{"formula": "Ba3Zn2P4", "sg": "C2/m", "case": "(010) surface, 4.3 Å film", "xc": "HSE03", "calculated energy gap [eV]": 0.7}
{"formula": "Sc₄PdZnGa₂", "sg": "R3̄m", "xc": "GAM", "calculated energy gap [eV]": 0.0}
{"formula": "Rh2AsSb", "sg": "P21/c", "case": "(001) surface, 14.4 Å film", "xc": "hybrid DFT (HSE06)", "calculated energy gap [eV]": 0.0}
{"formula": "FeCoNi", "case": "thin film exposing the (001) face, slab thickness of about 11 Å, indexed in the ordered cell, Fe atoms nearest the surface replaced with Cu", "xc": "DFT (PBEsol)", "calculated energy gap [eV]": 0.0}
{"formula": "SrCoSi(100) slab", "sg": "P4/nmm", "case": "9.7 Å thick film", "xc": "hybrid DFT (HSE06)", "calculated energy gap [eV]": 0.0}
{"formula": "double perovskite La₂NiRuO₆(010) slab", "case": "5.6 Å thick film", "xc": "PBEsol+DMFT", "calculated energy gap [eV]": 0.8}
{"formula": "In₂PAs(010) slab", "sg": "Pmc2₁", "case": "7.3 Å thick film", "xc": "hybrid DFT (HSE06)", "calculated energy gap [eV]": 1.6}
{"formula": "Cd2HgS2Se", "sg": "Cmc21", "case": "(100) surface, 6.3 Å film", "xc": "DFT (LDA)", "calculated energy gap [eV]": 1.4}
{"formula": "In₂B₂Sb₃As", "sg": "Cm", "xc": "r²SCAN+rVV10", "calculated energy gap [eV]": 0.0}
{"formula": "CrZrTaC₃(010) slab", "sg": "Imm2", "case": "4.5 Å thick film", "xc": "HSEsol", "calculated energy gap [eV]": 0.0}
{"formula": "Ti₂CSb", "sg": "P6₃/mmc", "xc": "TM", "calculated energy gap [eV]": 0.0}
{"formula": "AgCoCl₃", "sg": "Cmc2₁", "xc": "rVV10", "remark": "not the ground state", "calculated energy gap [eV]": 0.6}
{"formula": "Ru5Ni3", "sg": "C2/m", "xc": "DFT (r2SCAN)", "calculated energy gap [eV]": 0.0}
{"formula": "Sr₃InAlSi₂(010) slab", "sg": "Imm2", "case": "4.8 Å thick film", "xc": "hybrid DFT (HSE06)", "calculated energy gap [eV]": 0.0}
{"formula": "Pt₅PdAg₂", "sg": "Fmmm", "xc": "DFT (r2SCAN)", "calculated energy gap [eV]": 0.0}
{"formula": "Ba₂CaMgN₈", "sg": "C2", "xc": "OFR2", "calculated energy gap [eV]": 0.0}
{"formula": "LaScPtNiZn₄", "sg": "Amm2", "xc": "DFT (LDA)", "calculated energy gap [eV]": 0.0}
{"formula": "Cs₂CaCd₂S₄(010) slab", "sg": "C2/m", "case": "8.4 Å thick film", "xc": "DFT (LDA)", "calculated energy gap [eV]": 1.4}
{"formula": "KNa₂GaH₆", "sg": "Fm3̄m", "xc": "hybrid DFT (HSE06)", "calculated energy gap [eV]": 2.2}
{"formula": "ZrW₂MoSe₃S₅", "sg": "Pm", "xc": "HSE06+D3(BJ)", "calculated energy gap [eV]": 0.0}
{"formula": "Pt5Pd3", "sg": "P4/mmm", "xc": "DFT (PBEsol)", "calculated energy gap [eV]": 0.0}
{"formula": "Au₈Ag(110) slab", "sg": "I4/mmm", "case": "12.2 Å thick film", "xc": "r²SCAN+SOC", "calculated energy gap [eV]": 0.0}
{"formula": "MgPb₂Sn₂S₅", "sg": "R3m", "xc": "hybrid DFT (HSE06)", "calculated energy gap [eV]": 0.3}
{"formula": "Hf3Zr3P2As2", "sg": "Cm", "xc": "hybrid DFT (HSE06)", "calculated energy gap [eV]": 0.0}